## amorphous InGaZnO4, O atom (bonded to 3 In and 1 Ga; 2.94 Å from the defect) at interstitial H (charge -1; as a hydroxyl; nearest metals In at 2.4 Å, Zn at 2.5 Å, Ga at 2.6 Å, Zn at 2.9 Å and In at 3.0 Å)
r²SCAN results
remark: such values missed their lab check; a learned potential made the glass; the structure isn't a minimum in HSE06; it may ionize in a larger cell; metals trap two of the electrons, and in HSE06 such forms are almost never as stable as charge +1
nuclear quadrupole coupling constant C_Q of ¹⁷O: 3.74 MHz
EFG asymmetry parameter η: 0.51